## an isolated pair of neutral Ga atoms, lowest electronic state found, head-on collision, by centre-of-mass energy
scalar-relativistic Hartree-Fock results
remark: not checked against measurements
closest-approach distance at 1000 eV: 0.569 Å
closest-approach distance at 3000 eV: 0.3962 Å